First-principles data

InPt₂Sc, thin (110)-oriented layer, thickness of about 7 Å, with substitution of the outermost In by Al by DFT (LDA) (remark: doubtful) => near-Fermi-level density of states (DOS, window half-width ≈ 0.2 eV) 0.383 states/eV per atom